DFT results

## W diffusion along the coincidence interface of Ru(0001) with Ta-terminated WC-type TaN(0001), commensurate 16:13 interface supercell, rotated 13.9°, TaN strained 2.2%/2.2%
RPBE results
remark: the same calculation in r2SCAN missed its lab check; an idealized interface; metastable, as the host can rebuild around the defect
vacancy-mediated migration barrier of substitutional W on Ru sites along [2-1-10], as an W–vacancy pair: 2.64 eV
vacancy-mediated migration barrier of substitutional W on Ru sites along [01-10], as an W–vacancy pair: 2.64 eV